{"compound": "trigonal W2Ru7Co", "space_group": "P3m1", "system": "shear strain of +6.75% between the [1-100] and [0001] directions", "method": "BEEF-vdW", "average DOS within approximately ±0.2 eV of the Fermi level [states/eV per atom]": 0.935, "spin polarisation of the electronic states near the Fermi level [%]": -3.27, "largest local magnetic moment (spin contribution) [Bohr magnetons]": 0.662}